Measurements on unstrained TiO2 (phase not stated) find a band gap of 3.05 eV (at T above 800 K). We ran rSCAN on TiO2 in Fm-3m (on the lattice of HfO2) and found that its calculated band gap is 1.33 eV. When ordered Al0.5Ga0.5P0.75As0.25 in Pm (at 1.5 GPa) is calculated with HSE06@PBE, the calculated band gap is 1.91 eV. When BaCaTi2O6 in P4/mmm (-2.4% biaxial strain in the (110) plane) is calculated with HSE03, the calculated band gap is 2.87 eV. Measurements on AlN (hexagonal, P63mc) find a band gap of 5.9 eV (293 K). We ran GW (G0W0 from PBE) on layered hexagonal aluminum nitride (started as P63/mmc) and found that its calculated band gap is 4.58 eV. We ran vdW-DF-cx on LaLiI4 in Pmc2_1 and found that its calculated band gap is 2.08 eV. We ran GGA-PBEsol on CdGeN2 (cadmium germanium nitride) in P3m1 (at 3 GPa) and found that its calculated band gap is 0.00 eV. Experimentally, CoTi (Pm-3m) has a band gap of 0 eV (a metal, no gap). We ran LAK on CoTi in R-3m and found that its calculated band gap is 0.00 eV. We ran GGA-PBEsol on NiCoMn2 in Pmmm (at 12 GPa) and found that its calculated band gap is 0.00 eV.